{"compound": "intermetallic Co8Cu", "space_group": "I4/mmm", "method": "GGA-PBEsol", "bulk modulus [GPa]": 231}
{"compound": "ordered PbS0.6Te0.4", "space_group": "R-3m", "system": "(010) surface plane, 6.5-Å-thick slab", "method": "HSE", "ionization energy [eV]": 4.5}
{"compound": "Y3CoTe (yttrium cobalt telluride)", "space_group": "P2_1/m", "system": "(010) surface plane, 9.7-Å-thick slab", "method": "HISS+SOC", "remark": "doubtful: it includes the strain energy of another functional's geometry", "surface energy [J/m2]": 1.1}
{"compound": "InAlBP3", "space_group": "Imm2", "system": "(010) surface plane, 3.7-Å-thick slab", "method": "TASK", "ionization energy [eV]": 4.9}
{"compound": "intermetallic In2Al", "space_group": "Fddd", "system": "(010) surface plane, 7.2-Å-thick slab", "method": "HSE", "vacuum work function [eV]": 4.1}
{"compound": "Ga2PbBr6 (gallium lead bromide)", "space_group": "R3", "system": "Sn-on-Ga substitution (site 1 of 2), on 1 of 8 sublattice sites", "method": "rSCAN", "total magnetic moment per cell [Bohr magnetons]": 1, "maximum site-projected spin moment [Bohr magnetons]": 0.334}
{"compound": "intermetallic Sc3Pd7", "space_group": "P-1", "system": "Zn-on-Pd substitution (site 4 of 4), on 1 of 21 sublattice sites", "method": "MACE-MPA-0 (machine-learned potential)", "energy of substitution [eV]": 0.2}
{"compound": "intermetallic FeCo5", "space_group": "Cmmm", "system": "(010) surface plane, 5.3-Å-thick slab", "method": "r²SCAN", "DOS within ~0.2 eV of E_F [states/eV per atom]": 0.774, "spin polarization around the Fermi energy [%]": -59.25, "maximum site-projected spin moment [Bohr magnetons]": 2.932}